{"compound": "elpasolite SmNaCs2Cl6", "method": "r2SCAN", "DOS near EF (about ±0.2 eV) [states/eV per atom]": 0.835, "spin polarisation of the electronic states near the Fermi level [%]": 100, "maximum spin magnetic moment on a single atom [Bohr magnetons]": 4.979}
{"compound": "CoReSi", "space_group": "P-62m, No. 189", "method": "PBEsol", "mass density [g/cm^3]": 12.65, "avg. NN distance rNN [Å]": 2.293, "unit-cell edge length a [Å]": 5.760, "lattice constant c [Å]": 3.743, "average distance from the Re site to its 15 nearest neighbors [Å]": 2.745}
{"compound": "CrTe5", "space_group": "Cmcm", "method": "HSE06", "DOS near EF (about ±0.4 eV) [states/eV per atom]": 0.309, "spin polarisation of the electronic states near the Fermi level [%]": 63.85, "maximum spin magnetic moment on a single atom [Bohr magnetons]": 3.410}
{"compound": "Ta2Mo2S5Te3", "space_group": "P3m1, No. 156", "method": "rVV10", "C44 [GPa]": 10.30, "maximum spin magnetic moment on a single atom [Bohr magnetons]": 0.218, "Poisson's ratio (Voigt–Reuss–Hill average)": 0.274}